Computed values

Within DD-PBE0, a single O2 molecule in an interstitial position in amorphous InGaZnO4 (cavity-adjacent position occupied in the 0 charge state by spin-triplet O2, with a 2.46 Å Zn–O bond and the second O uncoordinated by metal) (remark: a learned potential made the glass; not checked against measurements, and a related check on crystals missed; one site in one model) is found to have an effective correlation energy U of 1.02 eV. Within HISS, a Si_3≡C• defect near the interface of SiO2 on the polar faces of 4H-SiC (distance from interface 2 1.0 Å, within 4H-SiC, (000-1) C-face in contact with SiO2) (remark: one site in one model; the same calculation in HSE06 failed its lab check) is found to have an effective correlation energy U (charge 0) of 2.35 eV.